Task: estimate the rev-vdW-DF2 result for the bond-breaking step MoO2Cl2* → MoOCl2* + O* on hydrogen-precovered molybdenum (321), 10.8 H nm⁻² (lateral cell area: 1.11 nm²) (remark: this method missed its lab check on clean surfaces' barriers; the layer rearranges into a higher form than its reference, and a lower one may exist).
Answer: transition-state energy relative to the gas-phase reactant -4.05 eV and ΔETS relative to the clean surface (gas-phase reference for both) 1.84 eV

Q: What does r2SCAN+rVV10 give for an unsupported (-101) nanosheet comprising 8 cationic layers of m-HfO2 (P21/c) (35 Å² surface cell, 3 × (one O swapped for 2 F) on each of the top and bottom faces) (remark: not checked against measurements)?
A: The mean bond length of F bound to 2 cations (inside the film) is 2.18 Å and the mean Bader charge of F bound to 2 cations (inside the film) is -0.78 e.

Q: What does RPBE give for the Si adatom on Si-terminated A15 Mo3Si(110) (ideal surface with the energetically preferred termination) (remark: the same calculation in r2SCAN missed its lab check on pure metals' adatoms; uses lower magnetic states in which it wasn't relaxed)?
A: The migration barrier along [001] is 0.40 eV, the sum of formation and migration energies for diffusion along [001], stoichiometric composition at 300 °C is 0.76 eV, the migration energy perpendicular to [001] is 1.04 eV and the Ea of diffusion ⊥ [001], formation energy included, stoichiometric crystal at 300 °C is 1.41 eV.

Task: estimate the PBEsol ΔSCF on r2SCAN+rVV10 geometries result for an N atom (bonded to 2 C) of intact adsorbed 1,2,4-triazole on a-Al2O3 functionalized with OH at 7.2 groups/nm² (adsorption density 0.90 nm⁻²) (remark: not checked against measurements; one small patch, and a learned potential made the glass; the surface is metastable, as it has a lower form).
Answer: core-level N 1s binding-energy shift (relative to N bonded to 2 C in gaseous triazole) -0.24 eV

Task: estimate the PBEsol on HSE06 geometries result for a Si dangling bond (backed by three Si, a model of the Pb1 centre) with added Cl (charge 0; at the interface; nearest its centre are Cl at 1.0 Å, Si at 1.0 Å and Si at 2.7 Å) in a stack of SiO2/Si(001) stack (remark: atoms' shifts narrowly missed their lab check; one small model of the interface).
Answer: initial-state O 1s XPS shift produced by the defect at a single atomic site 4.3 Å from its center -0.03 eV, initial-state Si 2p XPS shift produced by the defect at a single atomic site 4.4 Å from its center -0.04 eV and initial-state Si 2p XPS shift produced by the defect at a single atomic site 4.5 Å from its center 0.03 eV

Task: estimate the hybrid DFT (HSE06) result for P on O's site in MgO in Fm-3m (charge +2, spin 1/2, about C2 symmetry, nucleus: O with 6 Mg at 2.08 to 2.14 Å, 3.22 Å from the atom with the most spin, mean of 2 alike) (remark: this charge is never the stable one).
Answer: ¹⁷O isotropic hyperfine coupling constant -6.00 MHz, anisotropic ¹⁷O hyperfine coupling constant b (A∥ = a + 2b) -3.32 MHz, eQV_zz/h at the ¹⁷O nucleus 0.62 MHz, EFG asymmetry parameter η 0.33, local spin population from Voronoi analysis 0.019 electrons and PAW-sphere s spin population of the atom 0.001 electrons

Q: What does LAK on r2SCAN geometries give for an O atom (bonded to 2 Ga and 2 Zn; 3.13 Å from the defect) at an O vacancy holding one H (charge +1; as H on metal; the missing O was bonded to 2 Ga and 2 Zn; nearest metals Zn at 1.8 Å, Zn at 2.0 Å, Ga at 2.5 Å, Zn at 3.0 Å and Ga at 3.0 Å) in amorphous GaZnO_x (Ga/Zn = 1/1) (remark: such values missed their lab check; a learned potential made the glass; the sign means little, as η is near 1)?
A: The NQCC C_Q for ¹⁷O is 2.67 MHz.

Task: estimate the PBEsol ΔSCF on HSE06 geometries result for a Zr atom (bonded to 1 H at 1.89 Å and 6 O at 2.08 to 2.33 Å; bonded to the added H; 1.6 Å into the amorphous ZrO2 from the interface) at interstitial H (charge -1; 0.3 Å into the amorphous ZrO2 from the interface) in a stack of amorphous ZrO2 on amorphous Al2O3 (remark: atoms' shifts narrowly missed their lab check; one small model of the interface).
Answer: Zr 3d core-level shift with respect to the mean binding energy in the interior of a-ZrO2 without the defect -0.47 eV, initial-state contribution to the Zr 3d core-level shift relative to the mean line position inside defect-free amorphous ZrO2 -0.41 eV and Zr 3d CLS, screening part (ref. mean line inside defect-free a-ZrO2) -0.06 eV

Task: estimate the transition-state theory on RPBE//r2SCAN+rVV10 result for the reaction AsH3(g) → AsH2* + H* (dissociative adsorption; AsH2 goes to the Ga atom and H to the P atom) at the two atoms of one dimer (bare Ga and bare P) on (2×4) mixed-dimer phase of the bare GaP(001) surface (lateral cell area of 2.36 nm²) (remark: r2SCAN+rVV10 missed its lab check on barriers).
Answer: decadic logarithm of the rate per available site in 1/s, from the gas phase over the barrier, at 1 Torr and 400 °C -2.4, decadic logarithm of the rate per available site in 1/s, from the gas phase over the barrier, at 1 Torr and 550 °C -1.4 and decadic logarithm of the rate per available site in 1/s, from the gas phase over the barrier, at 1 Torr and 700 °C -0.6

Q: What does DD-RSH-CAM give for Si_Zr in ordered Hf0.5Zr0.5O2 in Cmmm?
A: The ε(4+/1+) − Ev is 1.58 eV, the Ec − ε(4+/1+) is 4.87 eV, the ε(1+/0) − Ev is 1.80 eV and the Ec − ε(1+/0) is 4.65 eV.

Q: What does HSE06-D3(BJ)//r2SCAN+rVV10 give for the reaction ZrI* + 3 F* → Zr vacancy + ZrF3I(g) at a top Zr atom (originally bonded to already come out onto the surface, 6.4 Å from its site, and has 6 F) on fluorinated m-ZrO2(-111) with 18.0 F/nm² (reconstructed surface, 1.33 nm² cell) (remark: not checked against measurements; the surface has many rebuilt forms, and lower ones may exist; the surface is metastable, as it has a lower form)?
A: The energy required for desorption of the etch product is 2.52 eV.

Task: estimate the r2SCAN+rVV10 result for the etch step (*Si)SiHCl2 → *SiH + SiCl2(g) (SiCl2 leaving) on Si(111), with one H on each top Si atom (1.15 nm² cell).
Answer: new Si-H bond length in the product 1.50 Å

Q: What does r2SCAN+rVV10 give for wurtzite Al0.67Sc0.33N alloyed with Mg and Hf at 8.33% and 8.33% of the cation sites, respectively (fully relaxed Al24Sc16Hf4Mg4N48 supercell, one special quasi-random structure)?
A: The effective coordination number of Mg is 3.9, the d_mean(Mg), bond length is 2.081 Å, the effective coordination number of N is 3.8 and the d_mean(N), bond length is 1.977 Å.

Task: estimate the hybrid DFT (HSE06) result for wurtzite Al0.75Sc0.25N with As on 8.33% of the anion sites (stress-free, one quasi-random Al36Sc12N44As4 cell) (remark: the same calculation in r2SCAN+rVV10 missed its lab check).
Answer: ε∞,⊥ 5.21 and electronic dielectric constant along [0001] 5.59

Task: estimate the RPBE result for Th impurity at the Σ9 (221)[1-10] symmetric tilt grain boundary in face-centered cubic Ir (1 solute atom per 0.89 nm²) (remark: only its sign in r2SCAN was checked against measurements).
Answer: free-surface minus interface segregation energy per solute atom (Rice-Wang, negative = embrittling), with the solute at its as-cleaved surface site -1.67 eV

Q: What does rev-vdW-DF2//r2SCAN+rVV10 give for the reaction CH3* + H* → CH4(g) (recombinative desorption) at two neighbouring top atoms (Si-CH3 and Si-H) on otherwise H-passivated 4H-SiC (0001) surface (lateral cell size 0.98 nm²) (remark: not checked against measurements)?
A: The E(separated products) − E(initial state) is 2.99 eV and the reaction energy (to the adsorbed products, before desorption) is 3.01 eV.

Q: What does DFT (r2SCAN) give for a Ga atom (bonded to 4 O; to 5 O without the defect; 2.07 Å from the defect) at an O vacancy (charge +2; the missing O was bonded to 3 Ga; nearest metals Ga at 2.1 Å, Ga at 2.4 Å, Ga at 3.0 Å, Ga at 3.2 Å and Ga at 3.5 Å) in Ga2O3 (amorphous) (remark: such values missed their lab check; a learned potential made the glass; the structure isn't a minimum in HSE06; includes a lasting rearrangement of the glass)?
A: The C_Q(⁷¹Ga) is 24.7 MHz and the EFG asymmetry parameter η is 0.42.

Task: estimate the B2GP-PLYP-D3(BJ)//ωB97X-D3(BJ) result for gaseous TiMe2⁻ (doublet, anion of: dimethyltitanium).
Answer: Eel(quartet) − Eel(doublet) 0.17 eV

Task: estimate the r2SCAN with semicore states result for a Zn atom (bonded to 4 O at 1.95 to 2.05 Å) (the lower in coupling of 2 such) in amorphous InZnO_x (In/Zn = 2/1) (non-defective cell, melt-quench realization 1) (remark: such values missed their lab check; a learned potential made the glass).
Answer: zinc-67 quadrupolar coupling C_Q 17.5 MHz

Q: What does DFT (r2SCAN) give for an O atom (bonded to 4 In; 2.93 Å from the defect) at an O vacancy (charge +2; the missing O was bonded to 2 In, 1 Ga and 1 Zn; nearest metals Ga at 1.7 Å, Zn at 2.1 Å, In at 2.4 Å, In at 2.5 Å and In at 3.5 Å) in amorphous InGaZnO_x (In/Ga/Zn molar ratio 2/3/1) (remark: not checked against measurements; a learned potential made the glass; includes a lasting rearrangement of the glass; without the cell's charged background, about 0.2 eV higher per unit of positive charge; with the core hole its sign may differ)?
A: The O 1s XPS binding energy shift (initial-state approximation) referenced to the mean of all O sites in the defect-free film is -0.57 eV and the defect-induced initial-state shift in the O 1s binding energy of the same atom is -0.15 eV.

Task: estimate the r2SCAN+rVV10//rev-vdW-DF2 result for N(CH3)2(ads) on Si-terminated WSi2(112), tetragonal phase (remark: the same calculation in rev-vdW-DF2 missed its lab check).
Answer: ΔE_form with CH4, NH3 and H2 gases as the energy reference 0.71 eV

Q: What does B3LYP-D4/C-PCM give for the second intermediate in the aqueous cleavage of the Ge-Ge bond of Ge(GeH3)(SiH3)(OH)-GeH3 (a cluster model of SiGe) by OH⁻ (3 further explicit waters, etchant at 1 mol/L, associative path; at this point: with the bond broken and a new group on the center)?
A: The length of the Ge–Ge bond to the leaving group is 4.207 Å.

Q: What does scalar-relativistic LDA give for an isolated Cd⁰–Cs⁰ atom pair (lowest state found, E(AB) − E(A) − E(B)) (remark: not checked against measurements)?
A: The interaction energy ΔE_int at 0.35 Å is 9526.1 eV, the interaction energy ΔE_int at 0.4 Å is 6650.7 eV, the interaction energy ΔE_int at 0.45 Å is 4808.2 eV, the interaction energy ΔE_int at 0.5 Å is 3552.7 eV, the interaction energy ΔE_int at 0.6 Å is 1996.8 eV and the interaction energy ΔE_int at 0.7 Å is 1169.3 eV.

Task: estimate the r2SCAN+rVV10//rev-vdW-DF2 result for the conversion of adsorbed Mo(NH2)I to adsorbed Mo(HI)(NH) on Mo/N-terminated β-Mo2N(001) (remark: the same calculation in rev-vdW-DF2 missed its lab check; the program warned about an electronic state; a lower path, on which other bonds change too, may exist; the barrier may be too low, as DFT didn't follow the whole path).
Answer: activation energy from the adsorbed reactant 3.49 eV